compound; case; method; remark; log10 of the zero-point-corrected reverse rate per second (at 125 °C); log10 of the zero-point-corrected reverse rate per second (at 400 °C)
unsaturated bond on a Si atom bonded to three O atoms, close to the interface of SiO2 on Si0.75Ge0.25(001) strained to match Si; 3.6 Å into the amorphous SiO2 from interface 2, total charge 0, reaction: Si-H + H2O → Si-OH + H2; r2SCAN + transition-state theory with a kT/h prefactor; "one path at one site in one model; the products have a lower arrangement; not checked against measurements"; -12.6; -2.0